Simulation summary

| Crystal | System | Method | Remark | Result |
|---|---|---|---|---|
| bare InAs(110) | etch step *InCl + HCl(g) → *InCl-Cl + H (on 1 As), where Cl is shared with In (HCl splitting its H-Cl bond; once the site has reacted with 1 HCl), 1.57 nm² cell | r2SCAN+rVV10 | the molecule first splits at other atoms | zero-point correction to the activation barrier (from an intermediate) 0.00 eV; zero-point correction to the transition-state energy (relative to the separated reactants) 0.04 eV |
| bare Ru(0001) | reaction Ru(EtCp)2 → Ru(EtCp)* + EtCp* (dissociative adsorption), 1.01 nm² cell | r2SCAN+rVV10 | crowded by its periodic images; the saddle covers only a later part of the step | zero-point correction to the activation barrier (from an intermediate) -0.03 eV; zero-point correction to the transition-state energy (relative to the separated reactants) -0.14 eV |
| β-ZrF4(100) with one added ZrF4 unit | ligand transfer F* + CCl4 → Cl* + CFCl3, which hands Cl to the added Zr atom (originally bonded to 6 F), 1.54 nm² cell | r2SCAN+rVV10 | the saddle may be that of another motion | zero-point correction to the activation barrier (from the adsorbed state) 0.00 eV; zero-point correction to the transition-state energy (relative to the separated reactants) 0.03 eV |
| Si0.5Ge0.5(100)-(2×1) with its dimer atoms each bearing one F | etch step F2(g) → F (on a further Ge) + F (on its neighbour Ge and a further Ge), with the surface's Ge-Ge parted (the first reaction of F2 near the Si-Ge back bond of (*Ge)2SiF2; once the site has reacted with 1 F2), near the site: one Ge atom starts bonded to Si at 2.37, Ge at 2.43, Ge at 2.44, Ge at 2.44 Å, 1.22 nm² cell | r2SCAN+rVV10 | one random arrangement of the alloy | zero-point correction to the activation barrier (from the adsorbed state) -0.02 eV; zero-point correction to the transition-state energy (relative to the separated reactants) 0.01 eV; zero-point correction to the adsorption energy before reaction 0.02 eV; zero-point correction to the reaction energy (from the separated reactants to the product) 0.03 eV |